First-principles data

HfSnGe₂O₈ in C2/m by DFT-r2SCAN → bulk modulus K 236 GPa
HfAsO₄F in C2/m by SevenNet-0 (machine-learned potential) → bulk modulus K 111 GPa
BaTiTe3 in P3m1 by DFT-PBEsol → bulk modulus K 42 GPa
BeAg₂SiTe₃S in P1 by MACE-MPA-0 (machine-learned potential) → bulk modulus K 44 GPa